First-principles data

Calculations on CuPZr₂ [Amm2, no. 38] with DFT (r2SCAN) yield an Im ε_inter at ħω = 3 eV of 14 and an Im ε_inter at ħω = 5 eV of 9.3.

Calculations on Au₃Ca₂CuGa₄ [P4̄m2, no. 115] with DFT (r2SCAN) yield an Im ε_inter at ħω = 0.5 eV of 122, an Im ε_inter at ħω = 0.75 eV of 47, an Im ε_inter at ħω = 1 eV of 27, an Im ε_inter at ħω = 1.25 eV of 21, an Im ε_inter at ħω = 1.5 eV of 15 and an Im ε_inter at ħω = 2 eV of 18.

With DFT (r2SCAN), we obtain for Cu₂GeLa₂Sn [P6̄m2, no. 187] an Im ε_inter at ħω = 3 eV of 12 and an Im ε_inter at ħω = 5 eV of 9.1.

With DFT (r2SCAN), we obtain for NaSr2 [I4/mmm] an Im ε_inter at ħω = 3 eV of 1.5 and an Im ε_inter at ħω = 5 eV of 1.4.